Calculated properties

According to r2SCAN, Au4Al3Sn intermetallic (Pmm2) has a DOS at E_F with SOC of 0.26 per eV per atom.

At the r2SCAN level, Nb2Fe3Sn intermetallic (P63/mmc) shows a DOS at E_F with SOC of 0.64 per eV per atom.

According to r2SCAN, KOs2O6 (potassium osmium oxide) (P-1) has a DOS at E_F with SOC of 0.30 per eV per atom and a cohesive energy with SOC of 5.06 eV per atom.

According to r2SCAN, Y5Au2 intermetallic (C2/c) has a DOS at E_F with SOC of 0.87 per eV per atom.